First-principles data

- Zn2Sc2O5 (R3m, no. 160): r2SCAN meta-GGA magnetic moment 0.00 μB/atom
- Cs3LiHfO4 (P2_1/m, no. 11): HSE06 hybrid DFT magnetic moment 0.00 μB/atom
- Ba(IO3)2 (C2/c, no. 15): r²SCAN+rVV10 magnetic moment 0.00 μB/atom
- ThReCo (Imma, no. 74): r2SCAN meta-GGA magnetic moment 0.00 μB/atom
- MnCrVO6 (P4_2nm, no. 102): r²SCAN+U (remark: the magnetic order is undecided) magnetic moment 0.00 μB/atom
- AlSi3Te6 (P312): r²SCAN+D4 magnetic moment 0.00 μB/atom
- Ba2YVO6 (Fm-3m, no. 225): r2SCAN meta-GGA magnetic moment 0.00 μB/atom
- Na2LuS2 (P-3m1, no. 164): r²SCAN+rVV10 magnetic moment 0.00 μB/atom
- AlBO3 (C2/m): r2SCAN meta-GGA magnetic moment 0.00 μB/atom
- Nb3Re2N4 (P63/mmc): r2SCAN meta-GGA magnetic moment 0.00 μB/atom
- Cd2ZnI6 (P-31m, no. 162): r2SCAN meta-GGA magnetic moment 0.00 μB/atom
- Ga4WO6Se2 (Pm): r²SCAN+rVV10 magnetic moment 0.00 μB/atom
- Zn4In5RhV2O18 (C2/m, no. 12): r2SCAN meta-GGA magnetic moment 0.00 μB/atom
- RaTe (Fm-3m, no. 225): r2SCAN meta-GGA magnetic moment 0.00 μB/atom
- SrCuBSe3 (P6_3/m, no. 176): HSE06 hybrid DFT magnetic moment 0.00 μB/atom
- double perovskite Sr2YBiO6: r2SCAN meta-GGA magnetic moment 0.00 μB/atom
- FeNbO4 (P-42_1m, no. 113): r²SCANh magnetic moment 0.00 μB/atom
- KLa3Lu2Ti2O12 (Pn-3, no. 201): PBE0 magnetic moment 0.00 μB/atom
- MnSnN2 (Pna2_1, no. 33): r2SCAN meta-GGA magnetic moment 0.00 μB/atom
- rhombohedral As2Te3: r²SCAN+D4 magnetic moment 0.00 μB/atom
- CsHgScSe3 (P3m1): HSEsol magnetic moment 0.00 μB/atom
- Li2VO3 (C2/c, no. 15): r²SCAN+U magnetic moment 0.00 μB/atom
- La6BiSe7 (R3, no. 146): r2SCAN meta-GGA magnetic moment 0.00 μB/atom
- PtSnS4 (P-3m1, no. 164): r²SCAN+rVV10 magnetic moment 0.00 μB/atom
- LiZnTiVN4 (Pc, no. 7): r2SCAN meta-GGA magnetic moment 0.00 μB/atom
- BaCd2P2 (P-3m1, no. 164): r2SCAN meta-GGA magnetic moment 0.00 μB/atom
- osarsite (OsAsS): r²SCAN+rVV10 magnetic moment 0.00 μB/atom
- PbGe2As2 (R-3m, no. 166): optB86b-vdW magnetic moment 0.00 μB/atom
- Ba3N (P6_3/mcm, no. 193): r²SCAN+rVV10 magnetic moment 0.00 μB/atom
- NaLiMo2O4 (C2/m, no. 12): r²SCAN+U magnetic moment 0.00 μB/atom
- Fe2NiPd (P4/mmm, no. 123): r2SCAN meta-GGA magnetic moment 1.76 μB/atom
- K2HfTe2Cl (P6_3/mmc, no. 194): r²SCAN+rVV10 (remark: the magnetic order is undecided) magnetic moment 0.03 μB/atom